First-principles data

- the reaction cyclo[C(CH2CH3)(O)CHCHCHCHCH]* → PhEt* + O* on Ru(0001), PhEt: ethylbenzene: rev-vdW-DF2 (remark: not checked against measurements) reaction energy (each species adsorbed separately) -1.38 eV
- CH3CCHCCH3* → CH3CCH* + CH3C* on Al/Ni-terminated NiAl(110): rev-vdW-DF2 (remark: not checked against measurements) reaction energy (each species adsorbed separately) -0.23 eV
- Si(100)-(2×1), with one F on each dimer atom, etch step (*Si)SnF3 + HF(g) → *SiH + SnF4(g) (HF breaking the last Sn-Si back bond; once the site has reacted with 2 F2; Sn in place of the reacting Si atom), 1.18 nm² cell: rev-vdW-DF2//r2SCAN+rVV10 (remark: not checked against measurements; may include the relief of strain in an etched pit) reaction energy (from the separated reactants to the separated products) 0.71 eV, reaction energy (from the separated reactants to the adsorbed products, before desorption) 0.41 eV, desorption energy of the gaseous product 0.30 eV
- the reaction Ti(N(CH3)2)2(NH2)* → Ti(HN(CH3)2)(N(CH3)2)(NH)* on N/Ti-terminated TiN(100): rev-vdW-DF2 (remark: this method puts whole depositions too far uphill) reaction energy (each species adsorbed separately) 0.75 eV
- CCN* dissociation into CN* and C* on the Al-terminated RuAl(100) surface: RPBE//rev-vdW-DF2 (remark: not checked against measurements) reaction energy (each species adsorbed separately) 0.49 eV
- the reaction SiOC(CH3)(CHC(CH3)(O))* → acac* + Si* on Rh(111), acac: acetylacetonate: optB88-vdW//rev-vdW-DF2 (remark: not checked against measurements) reaction energy (each species adsorbed separately) 0.29 eV
- amorphous SiO2 with 4.1 OH per nm², reaction O-[C4H12NSi]* + Ru(EtCp)2 → O-Ru(EtCp)* + [C4H12NSi]EtCp (Ru(EtCp)2 = bis(ethylcyclopentadienyl)ruthenium) at a full inhibitor layer of bis(dimethylamino)dimethylsilane (bound by SiMe2(NMe2)2 + H* → SiC4H12N* + C2H7N; 2.1 per nm²), less one molecule per cell,, 1.45 nm² cell: optB88-vdW//r2SCAN+rVV10 (remark: not checked against measurements; one patch of a glass that a learned potential made; the reference layer relaxed to a lower form; the slab has a lower form) reaction energy (from the separated reactants to the adsorbed products) 1.85 eV, reaction energy (from the separated reactants to the separated products) 3.34 eV
- surface reaction AlH3Cl(ads) + WOCl3(ads) → WHOCl3(ads) + AlH2Cl(ads) on W(110): RPBE//rev-vdW-DF2 (remark: this method puts whole depositions too far uphill) reaction energy (each species adsorbed separately) 0.66 eV